Calculated properties

[DD-RSH-CAM] pyrite-type SnO2 [Pa-3], Be substituting for Sn, 1 in 16 (remark: doubtful): calculated largest gap near EF = 3.424 eV [experiment: undoped SnO2 (rutile, P42/mnm): band gap 3.7 eV (0 K)]
[r2SCAN] eitelite MgNa2C2O6: calculated largest gap near EF = 5.211 eV, calculated HOMO-LUMO gap = 5.211 eV
[HSE03] chalcopyrite ZnSiP2 [I-42d], Si-site Sn, 25% Sn doping: calculated largest gap near EF = 1.846 eV, calculated HOMO-LUMO gap = 1.846 eV [experiment: undoped ZnSiP2 (chalcopyrite, I-42d): band gap 2.1 eV]
[DD-RSH-CAM] Al3In4P5Sb2 [Cm], Al-site Ga (site 3 of 3), 11.1% Ga doping: calculated largest gap near EF = 1.216 eV, calculated HOMO-LUMO gap = 1.216 eV
[HISS] HBiSe2O6, neutral O-site vacancy (site 4 of 6) in a sheet, 30-atom simulation cell: calculated largest gap near EF = 3.968 eV, calculated HOMO-LUMO gap = 3.968 eV
[HSE12] hafnium tin platinum sulfide HfSnPtS6, Pt-site Bi in a sheet, 1-in-4 replacement: calculated largest gap near EF = 1.299 eV, maximum atom-resolved spin moment = 0.107 Bohr magnetons
[LC-ωPBE] ferroelectric LiTaO3 [R3c]: calculated largest gap near EF = 10.92 eV, calculated HOMO-LUMO gap = 10.92 eV [experiment: band gap 4.8 eV]
[HSEsol] Li4Mn2Br7Cl [Imm2], middle pair: calculated largest gap near EF = 4.330 eV, calculated HOMO-LUMO gap = 4.330 eV, total magnetization of the cell = 20 Bohr magnetons, maximum atom-resolved spin moment = 4.652 Bohr magnetons